Calculated properties

4H-SiC (P63mc), vacancy of C next to interstitial H, 4H polytype, charge 0, spin 1/2, on the quasi-cubic site of C, about Cs symmetry by DFT-HSE06 => net spin magnetization summed over all C sites 0.26 electrons, net spin magnetization summed over all H sites 0.15 electrons, net spin magnetization summed over all Si sites 0.59 electrons